Simulation summary

Within LDA, a substitutional Se impurity at the Te site (Se(Te)) in triclinic As1 Sn3 Te2 [P-1, #2] (1 in 12) is found to have a density of states within about 0.4 eV of the Fermi energy of 0.433 states/eV per atom.

A neutral Pd vacancy defect (Vac(Pd)) (6-fold site) in trigonal Mg1 Pd1 Zr1 [P31m, #157] (27-atom cell) was studied in mBEEF, where its density of states within about 0.4 eV of the Fermi energy equals 0.809 states/eV per atom.

In experiments on Pd3Fe (Pm-3m), the ordered moment is 2.73 μB (Cu3Au type, for Fe, 300 K, neutron diffraction and magnetization). L12 Pd3Fe [Pm-3m, #221] was studied in TM, where its density of states within about 0.4 eV of the Fermi energy equals 0.897 states/eV per atom, its spin polarization near the Fermi level equals -49.12 % and its largest atomic spin magnetic moment equals 3.303 Bohr magnetons.

Within r2SCAN+SOC, a substitutional Pb impurity at the Ni site (Pb(Ni)) in tetragonal Hf1 Ni2 Si2 [I4/mmm, #139] (10% Pb) is found to have a density of states within about 0.4 eV of the Fermi energy of 0.389 states/eV per atom.